Calculated properties

Within DFT (PBE), HfZrCrN3 [#156] (on the lattice of HfZrTiN3) is found to have an average nearest-neighbor distance of 2.206 angstrom and a mean Cr-site bond distance (CN = 6) of 2.157 angstrom.

Within DFT-LDA, VO [#119] (on the lattice of FeO) is found to have an average nearest-neighbor distance of 1.879 angstrom and a mean V-site bond distance (CN = 4) of 1.879 angstrom.

Within DFT (PBEsol), ordered SnSe0.5S0.5 [#123] (on the lattice of Pb2SeS) is found to have an average nearest-neighbor distance of 2.999 angstrom and a mean Sn-site bond distance (CN = 6) of 3.001 angstrom.

A 2D slab of HfS2 (on the lattice of TiS2) was studied in DFT (PBE), where its average nearest-neighbor distance equals 2.504 angstrom, its separation of the outermost nuclei along the surface normal equals 3.092 angstrom and its mean Hf-site bond distance (CN = 6) equals 2.504 angstrom.

Within DFT (PBEsol), Sc3Ga2AlN6 [#8] (on the lattice of Sc3In2AlN6) is found to have an average nearest-neighbor distance of 2.147 angstrom and a mean Ga-site bond distance (CN = 6) of 2.244 angstrom.

A 2D slab of FeTe was studied in DFT (PBE), where its average nearest-neighbor distance equals 2.570 angstrom, its separation of the outermost nuclei along the surface normal equals 3.669 angstrom, its unit-cell edge length a equals 3.623 angstrom and its mean Fe-site bond distance (CN = 8) equals 2.570 angstrom.

Within DFT (PBEsol), ordered CdTe0.25S0.25Se0.5 [#156] (+3% biaxial strain in the (0001) plane, other dimensions held) is found to have an average nearest-neighbor distance of 2.656 angstrom, a shortest bond length from Cd to its first coordination sphere of 2.554 angstrom and a longest Cd bond length in the first coordination shell of 2.853 angstrom.

Within DFT (PBE), bcc Co is found to have an average nearest-neighbor distance of 2.437 angstrom, a unit-cell edge length a of 2.814 angstrom and a mean Co-site bond distance (CN = 8) of 2.437 angstrom. Experimentally, it has a = 2.827 Å (bcc).

Within DFT (PBE), Pb3SnTe4 [P4/mmm] (+2.4% biaxial strain in the (001) plane, other dimensions held) is found to have an average nearest-neighbor distance of 3.259 angstrom, a shortest bond length from Sn to its first coordination sphere of 3.231 angstrom and a longest Sn bond length in the first coordination shell of 3.341 angstrom.

La2ScAlO6 [#123] (on the lattice of La2GaAlO6) was studied in DFT (PBE), where its average nearest-neighbor distance equals 2.048 angstrom and its mean Sc-site bond distance (CN = 6) equals 1.972 angstrom.

AgCu2Sb [#156] (+1.5% uniaxial strain along [11-20], other dimensions held) was studied in DFT (PBE), where its average nearest-neighbor distance equals 2.636 angstrom, its shortest bond length from Ag to its first coordination sphere equals 2.552 angstrom and its longest Ag bond length in the first coordination shell equals 3.297 angstrom.

Within DFT (PBE), PtAu3 [#221] (on the lattice of Ru3Pt) is found to have an average nearest-neighbor distance of 2.716 angstrom and a mean Au-site bond distance (CN = 12) of 2.716 angstrom.

Within DFT (PBEsol), NbMoN2 [#25] (-3.6% biaxial strain in the (001) plane, other dimensions held) is found to have an average nearest-neighbor distance of 2.125 angstrom, a shortest bond length from N to its first coordination sphere of 2.118 angstrom and a longest N bond length in the first coordination shell of 2.151 angstrom.

Within DFT (PBEsol), Na2IrO3 [C2/m] (+2.4% uniaxial strain along [010], other dimensions held) is found to have an average nearest-neighbor distance of 2.121 angstrom, a shortest bond length from Ir to its first coordination sphere of 2.035 angstrom and a longest Ir bond length in the first coordination shell of 2.051 angstrom.

ScCa2TaO6 [Pmm2] (on the lattice of ScPb2TaO6) was studied in DFT (PBE), where its average nearest-neighbor distance equals 2.037 angstrom and its mean Ca-site bond distance (CN = 6) equals 2.560 angstrom.

Within DFT (PBE), Co3Ni2Si10 [Immm] (+1.2% shear strain between [001] and [100]) is found to have an average nearest-neighbor distance of 2.315 angstrom, a shortest bond length from Co to its first coordination sphere of 2.308 angstrom and a longest Co bond length in the first coordination shell of 2.323 angstrom.

ordered Sc0.25In0.25Al0.5N [#111] (on the lattice of ScGaAl2N4) was studied in DFT (PBEsol), where its average nearest-neighbor distance equals 1.919 angstrom and its mean In-site bond distance (CN = 4) equals 2.091 angstrom.

Within DFT (PBEsol), a 2D slab of V2MoReSeS7 (on the lattice of W2MoReSeS7) is found to have an average nearest-neighbor distance of 2.355 angstrom, a separation of the outermost nuclei along the surface normal of 3.252 angstrom and a mean V-site bond distance (CN = 6) of 2.340 angstrom.

Within DFT (PBE), TiO2 [#205] (on the lattice of SnO2) is found to have an average nearest-neighbor distance of 2.111 angstrom and a mean Ti-site bond distance (CN = 6) of 2.111 angstrom.

Pb2SnNb3O9 [P-3m1] (+2% uniaxial strain along [11-20], other dimensions held) was studied in DFT (PBEsol), where its average nearest-neighbor distance equals 2.188 angstrom, its shortest bond length from O to its first coordination sphere equals 2.016 angstrom and its longest O bond length in the first coordination shell equals 2.038 angstrom.

Within DFT (PBEsol), a 2D slab of PbCdBr4 (+0.5% biaxial strain in its plane) is found to have an average nearest-neighbor distance of 2.820 angstrom, a separation of the outermost nuclei along the surface normal of 3.270 angstrom, a shortest bond length from Br to its first coordination sphere of 2.770 angstrom and a longest Br bond length in the first coordination shell of 3.020 angstrom.

Within DFT (PBEsol), BaSrIrO4 [#107] (+1.5% shear strain between [100] and [001]) is found to have an average nearest-neighbor distance of 2.155 angstrom, a shortest bond length from Ba to its first coordination sphere of 2.522 angstrom and a longest Ba bond length in the first coordination shell of 2.861 angstrom.

Within DFT (PBE), ordered Cs0.75Rb0.25Cl [#65] (+2% biaxial strain in the (001) plane, other dimensions held) is found to have an average nearest-neighbor distance of 3.612 angstrom, a shortest bond length from Rb to its first coordination sphere of 3.594 angstrom and a longest Rb bond length in the first coordination shell of 3.594 angstrom.

WZrC2 [#166] was studied in DFT-LDA, where its average nearest-neighbor distance equals 2.209 angstrom, its unit-cell edge length a equals 3.156 angstrom, its c-axis lattice parameter equals 15.51 angstrom and its mean Zr-site bond distance (CN = 6) equals 2.288 angstrom.

Pb3Ge2Te5 [R-3m] (+2% biaxial strain in the (10-10) plane, other dimensions held) was studied in DFT (PBEsol), where its average nearest-neighbor distance equals 3.092 angstrom, its shortest bond length from Pb to its first coordination sphere equals 3.216 angstrom and its longest Pb bond length in the first coordination shell equals 3.264 angstrom.

Within DFT (PBE), Co2TiRuSi8 [#25] (on the lattice of Co2NiRuSi8) is found to have an average nearest-neighbor distance of 2.265 angstrom and a mean Ti-site bond distance (CN = 8) of 2.507 angstrom.

LaIr2 [Fd-3m] (on the lattice of SrIr2) was studied in DFT (PBEsol), where its average nearest-neighbor distance equals 2.860 angstrom and its mean La-site bond distance (CN = 16) equals 3.206 angstrom.

Pb2SSe [R-3m] (on the lattice of Sn2SSe) was studied in DFT (PBEsol), where its average nearest-neighbor distance equals 2.903 angstrom and its mean Pb-site bond distance (CN = 6) equals 2.922 angstrom.

Within DFT (PBEsol), ordered Ge0.75Si0.25O2 [#12] (+1.5% shear strain between [100] and [010]) is found to have an average nearest-neighbor distance of 1.825 angstrom, a shortest bond length from Ge to its first coordination sphere of 1.849 angstrom and a longest Ge bond length in the first coordination shell of 1.924 angstrom.

Within r2SCAN+D3(BJ), WSeTe [#164] (+2% biaxial strain in the (0001) plane, other dimensions held) is found to have an average nearest-neighbor distance of 2.616 angstrom, a shortest bond length from Te to its first coordination sphere of 2.720 angstrom and a longest Te bond length in the first coordination shell of 2.720 angstrom.

Within r2SCAN meta-GGA, GaSc3O6 [#146] (+1% biaxial strain in the (0001) plane, other dimensions held) is found to have an average nearest-neighbor distance of 2.031 angstrom, a shortest bond length from Ga to its first coordination sphere of 1.976 angstrom and a longest Ga bond length in the first coordination shell of 2.114 angstrom.

WMoSi4 [C2/m] (+3% shear strain between [001] and [010]) was studied in DFT-LDA, where its average nearest-neighbor distance equals 2.560 angstrom, its shortest bond length from Mo to its first coordination sphere equals 2.559 angstrom and its longest Mo bond length in the first coordination shell equals 2.620 angstrom.